Simulation summary

Crystal, Space group, System, Method, V/N [Å^3/atom]
SnNd₂LaO, "P4/mmm, tetragonal", -2% (001) biaxial strain, HSE06, 24.2
CH₆F₆N₃As, "R3̄m, rhombohedral", at 4.5 GPa, r2SCAN+D3(BJ), 8.1